| compound | symmetry | system | method | result |
|---|---|---|---|---|
| Sc$_{2}$Pt$_{4}$AlGe | No. 38 | - | LDA | density of electronic states g(E) within roughly 0.4 eV on either side of the Fermi level 0.324 states/eV per atom |
| rock-salt CdS | Fm-3m | Cr substituting for Cd, 1 in 27 | MACE-MPA-0 (machine-learned potential) | substitution energy E$_{sub}$ 0.02 eV |